PBEsol on HSE06 geometries predicts that a molybdenum interstitial (Mo_i) in monoclinic HfO2 (q = -3, S = 1/2, approximately C1 symmetry) (remark: this charge is never the stable one) has a spin population summed over all Hf atoms of 0.23 electrons, a spin population summed over all Mo atoms of 0.46 electrons and a spin population summed over all O atoms of 0.31 electrons.